Computed values

According to r2SCAN+rVV10 and r2SCAN, TeSe4 (Cc) has an average longitudinal optical (LO) phonon energy of 16 meV. At the r2SCAN level, Tm2S3 (Ia-3) shows an average longitudinal optical (LO) phonon energy of 38 meV. At the r2SCAN level, tetragonal Y$_{2}$MoO$_{6}$ (P4$_{2}$/mnm, tetragonal) shows an average longitudinal optical (LO) phonon energy of 76 meV. At the r2SCAN+rVV10 and r2SCAN level, cubic MgCd$_{7}$Te$_{8}$ (F-43m, cubic) shows an average longitudinal optical (LO) phonon energy of 21 meV. According to r2SCAN, Cu3Ga3SiSe8 (P-4) has an average longitudinal optical (LO) phonon energy of 31 meV. According to r2SCAN+rVV10 and r2SCAN, BaGa2Se2S2 (Cccm) has an average longitudinal optical (LO) phonon energy of 27 meV. At the r2SCAN+rVV10 and r2SCAN level, GaTe (R3m) shows an average longitudinal optical (LO) phonon energy of 25 meV. According to r2SCAN, CaSnS3 (R-3) has an average longitudinal optical (LO) phonon energy of 38 meV.